First-principles data

Crystal & Symmetry & Case & Functional & Remark & Result \\
\hline
Eu1 H1 & Fm3̄m & - & r2SCAN & - & mean atomic volume 18 Å³ per atom \\
Cu2 Ga2 Y1 & I4/mmm & - & r2SCAN & - & calculated density 6.99 g cm⁻³; formation energy ΔEcp relative to the most competing phases 10 meV/atom; E_coh 4.00 eV/atom; density of states at the Fermi level 0.46 per eV per atom \\
F5 Na2 Ti1 & P2₁/c & - & r2SCAN & - & mean atomic volume 13 Å³ per atom \\
C36 Hf6 N1 Zr30 & Pm & spin polarisation off & r2SCAN & - & mean atomic volume 13 Å³ per atom \\
Ag2 Hg1 Se4 Sn1(100) slab & I4̄ & - & r2SCAN+rVV10 & perhaps lowered by a distortion & surface energy per unit area 0.4 J/m^2 \\
F4 Hg1 Rb2 & I4/mmm & - & r2SCAN0 & - & formation energy from the elements -2.4 eV/atom \\
α-RbN₃ & I4/mcm & - & r2SCAN & - & modulus of rigidity 10 GPa; E-modulus 27 GPa \\
perovskite LaInO₃ & - & - & derived from a search for surface states (r2SCAN) & may differ on a face or cut of like energy & fraction of the bulk semilocal band gap retained at the surface 79 % \\
MgZn7O8 & P3m1 & - & r2SCAN & - & mean atomic volume 12 Å³ per atom \\
Hf2 N3 Y1 & P3̄m1 & - & PBEsol & - & magnetization M 0.0 Bohr magnetons per atom \\
Al1 Cu5 Pd4 & P1̄ & - & r2SCAN+rVV10 & - & modulus of rigidity 57 GPa; E-modulus 155 GPa \\
Al1 Pt3 U2 & C2/m & - & r2SCAN & - & mean atomic volume 20 Å³ per atom \\